{"formula": "SrCa2Sc4O9", "sg": "R32", "xc": "PBEsol", "enthalpy of formation [eV per atom]": -3.37}
{"formula": "Hf2ZrNbS8", "sg": "P3m1", "case": "at 4 GPa", "xc": "rev-vdW-DF2", "average DOS within approximately ±0.4 eV of the Fermi level [states/eV per atom]": 0.243}
{"formula": "Zr2TiNbSi4", "sg": "Pm", "xc": "MACE-MPA-0 (machine-learned potential)", "remark": "without LO-TO splitting", "highest optical phonon frequency at Γ [cm-1]": 388}
{"formula": "AgTlCoCl4", "sg": "I-4", "case": "spins 120° spiral", "xc": "HSE06", "maximum local spin moment [μ_B]": 2.617, "energy relative to the state initialized with parallel spins [meV per Co atom]": 0.304}